First-principles data

## Fe5Ga2Al(100) surface [I4/mmm, tetragonal]
r²SCAN results
E_vac − EF: 4.70 eV

## NaLiHgGe(001) surface [P21/m, monoclinic]
r²SCAN+rVV10 results
E_vac − EF: 3.58 eV

## δ-NbN(100) surface
r²SCAN results
E_vac − EF: 3.00 eV
experiment: NbN (Fm-3m): work function = 4.72 eV (MOCVD film, few at.% C and O)

## Mn4Pd3Pt [I4/mmm], (112) surface
r²SCAN results
E_vac − EF: 4.19 eV

## FeRhAl2(110) surface [P4/mmm, tetragonal]
r²SCAN results
E_vac − EF: 4.72 eV

## YMgCu4(201) surface [Cmmm, orthorhombic]
r²SCAN results
E_vac − EF: 3.53 eV

## Mn4Rh2IrGa(116) surface [I-4m2, tetragonal]
r²SCAN results
E_vac − EF: 4.52 eV

## LaCo4Ru(201) surface [Cmmm, orthorhombic]
GGA-PBEsol results
E_vac − EF: 3.82 eV

## ZrWN2(110) surface [C2/m, monoclinic]
r²SCAN results
E_vac − EF: 2.91 eV

## Cr3N2 [I4/mmm], (001) surface
r²SCAN+rVV10 results
E_vac − EF: 4.09 eV

## Ti12Cr12C5 [F-43m], (110) surface
r²SCAN results
E_vac − EF: 3.86 eV

## Ti2O3 [Immm], (011) surface
r²SCAN results
E_vac − EF: 3.40 eV
experiment: Ti2O3 (R-3c): work function = 3.9 eV (single crystal, (10-12) face, UHV cleaved)

## V3B4 [Immm], (001) surface
r²SCAN results
E_vac − EF: 3.93 eV

## TaNiB [P-62m], (20-21) surface, no spin
r²SCAN results
E_vac − EF: 4.42 eV

## YThCrCoSi4 [Pmmn], (103) surface
r²SCAN results
E_vac − EF: 3.56 eV

## ZrReSi(10-10) surface [P-62m, hexagonal]
r²SCAN results
E_vac − EF: 3.99 eV

## ScNiSi2(110) surface [Cmcm, orthorhombic], spin polarisation off
r²SCAN results
E_vac − EF: 3.73 eV

## YReN3 [Pnma], (001) surface
r²SCAN results
E_vac − EF: 3.85 eV

## MnWN2(0001) surface [P63/mmc, hexagonal]
r²SCAN results
E_vac − EF: 3.32 eV

## ThWN3 [Pnma], (121) surface
r²SCAN results
E_vac − EF: 3.58 eV

## CoSi(012) surface [P21/c, monoclinic], spin polarisation off
r²SCAN results
E_vac − EF: 4.89 eV
experiment: CoSi (P213): work function = 4.87 eV (polycrystal)

## MgAgBi(111) surface [Pnma, orthorhombic]
r²SCAN+rVV10 results
E_vac − EF: 4.18 eV

## LaTh3Cr8Si8 [P4/mmm], (001) surface
GGA-PBEsol results
E_vac − EF: 2.59 eV

## Y2Mn3Ga [R-3m], (10-17) surface
r²SCAN results
E_vac − EF: 3.39 eV